{"compound": "LaVSe3", "space_group": "Pnma, orthorhombic", "method": "r2SCAN", "formation energy [eV per atom]": -1.7}